DFT results

Zn<sub>3</sub>Al<sub>2</sub>Te<sub>6</sub> (R3, no. 146) by the Wannier-Mott model (on r2SCAN's masses and permittivity) (remark: by the Wannier-Mott model) => calculated E<sub>b</sub> of the optical-gap exciton 0.05 eV
ordered Sn<sub>0.5</sub>Ge<sub>0.5</sub>O<sub>2</sub> (P-42<sub>1</sub>m, no. 113) by the Wannier-Mott model (on r2SCAN's masses and permittivity) (remark: by the Wannier-Mott model) => calculated E<sub>b</sub> of the optical-gap exciton 0.16 eV
chalcopyrite LiInSe2 (I-42d) by the Wannier-Mott model (on r2SCAN's masses and permittivity) (remark: by the Wannier-Mott model) => calculated E<sub>b</sub> of the optical-gap exciton 0.08 eV
zinc-blende boron monophosphide (F-43m, no. 216) by the Wannier-Mott model (on r2SCAN's masses and permittivity) (remark: by the Wannier-Mott model) => calculated E<sub>b</sub> of the optical-gap exciton 0.03 eV
Mg<sub>2</sub>ZnTe<sub>3</sub> (Cc, no. 9) by the Wannier-Mott model (on r2SCAN's masses and permittivity) (remark: by the Wannier-Mott model) => calculated E<sub>b</sub> of the optical-gap exciton 0.05 eV
spinel zinc indate (Fd-3m, no. 227) by the Wannier-Mott model (on r2SCAN's masses and permittivity) (remark: by the Wannier-Mott model) => calculated E<sub>b</sub> of the optical-gap exciton 0.15 eV